| Compound | Space group | Case | Method | Result |
|---|---|---|---|---|
| rubidium copper manganese selenide RbCuMnSe2 | I-4m2 | - | r²SCAN | E_f -1.0 eV/atom |
| Fe7Al8 | P4/mmm | double counting: fixed, bands: r2scan, kelvin: 600 | r²SCAN+DMFT at 600 K with a fixed double counting | magnetic-ion contribution to the states at the poorer edge of the DMFT gap (0 if there is no gap or a wide band sets it) 0.00 % |
| SrCaCoN2 | C2/m | (31-2) surface | r²SCAN | E_surf 0.8 J m⁻² |
| Sc2(CN2)3 | R-3c | - | r²SCAN | calculated density 2.35 g cm⁻³; energy relative to competing phases -66 meV/atom; cohesive energy per atom 6.29 eV/atom |
| Ti4GeSi7 | P-1 | - | r²SCAN | net spin moment 0.0 μB/atom |
| intermetallic TaFePt2 | I4/mmm | - | r²SCAN | E_f -0.6 eV/atom |
| intermetallic Mn2FeIr | P4/mmm | - | r²SCAN | volume per atom 13 Å^3/atom |
| beryllium manganese oxide BeMnO3 | R-3 | - | r²SCAN+U | E_f -2.2 eV/atom |
| ScAgC | I4mm | - | r²SCAN | volume per atom 15 Å^3/atom |
| Mn2NbSi | Fm-3m | - | r²SCAN | calculated density 7.72 g cm⁻³; energy relative to competing phases 223 meV/atom; cohesive energy per atom 4.62 eV/atom; N(E_F) 0.68 per eV per atom |
| intermetallic MgCoNi(110) surface | Imma | - | r²SCAN | E_surf 1.9 J m⁻² |
| potassium lithium oxide KLiO2 | Cmc2_1 | - | r²SCAN | volume per atom 13 Å^3/atom |
| palladium zirconium fluoride PdZrF8 | C2/c | - | r²SCAN+rVV10 | calculated density 4.21 g cm⁻³; energy relative to competing phases 62 meV/atom; cohesive energy per atom 4.43 eV/atom |
| HfCuGeAs | P4/nmm | - | r²SCAN | net spin moment 0.0 μB/atom |
| PaSc3OsPt3Sb4 | R3m | - | r²SCAN | net spin moment 0.0 μB/atom |
| intermetallic Ba3NiPd5 | P-3m1 | compare: mixture | RPBE | DFT-RPBE band gap energy E_g 0.00 eV |